Calculated properties

DFT-r2SCAN gives GaRuLa in C2/m, #12 a number of electrons in occupied 4s states per Ga atom of 1.2, a mean energy of the filled gallium 4s states measured from the Fermi level of -6.50 eV, a number of electrons in occupied 4p states per Ga atom of 2.0 and a mean energy of the filled gallium 4p states measured from the Fermi level of -2.27 eV. r2SCAN+rVV10 predicts that the 121Sb nuclear gamma resonance (NGR) spectrum of InZnSb$_2$ in I-42d, #122 has a Sb Mössbauer isomer shift with respect to InSb of -0.09 mm/s, an e²qQ for Sb of 2.98 mm/s, a main component V$_{zz}$ of the EFG tensor at Sb of -6.79 ×10²¹ V/m² and an EFG asymmetry parameter η at the Sb site of 0.65. r2SCAN+rVV10 gives Tl$_6$IBr$_3$F$_2$ in C2/m, #12 an energy above the hull (EAH) of 69 meV atom⁻¹, a cohesive energy per atom of 2.97 eV atom⁻¹, a density of 7.75 g/cm^3 and a SOC-corrected formation energy of -1.077 eV atom⁻¹. DFT-r2SCAN gives YAu2Ga2 in P4/nmm a D(E$_F$) with spin-orbit interaction of 0.41 per eV per atom. r2SCAN shifted to the HSE06 gap gives LiGaSi2O6 in C2/c a refractive index n$_b$ at 589 nm of 1.68, an index of refraction at 589 nm approximately perpendicular to the bc-plane of 1.68 and a refractive index n for 589 nm light polarised at 7° to the c axis of 1.69. DFT-r2SCAN predicts that the 99Ru nuclear gamma resonance (NGR) spectrum of Al$_5$AuRu$_4$ in P4/mmm, #123 has a mean IS (vs. metallic Ru) of -0.43 mm/s. DFT-r2SCAN predicts that Gd$_2$Si$_2$O$_7$ in P4$_1$2$_1$2, #92 has a separation of the two highest valence bands in the VBM spin channel of 0.00 eV. r2SCAN+rVV10 predicts that C12H26Cl2N2O4Pd in P-1 has a mean N Bader volume of 9.0 Å3, a mean H Bader volume of 5.8 Å3, a mean Pd Bader volume of 16.2 Å3, a mean C Bader volume of 7.3 Å3, a mean O Bader volume of 13.0 Å3 and a mean Cl Bader volume of 29.5 Å3.